{"compound": "C18H14N4O2", "space_group": "P-1", "method": "r²SCAN+rVV10", "theoretical Eg^dir [eV]": 2.76}
{"compound": "sodium tetrachloropalladate (Na2PdCl4)", "space_group": "P4/ncc", "method": "HSE06 hybrid DFT", "theoretical Eg^dir [eV]": 2.91, "theoretical E_gap with SO coupling [eV]": 2.88}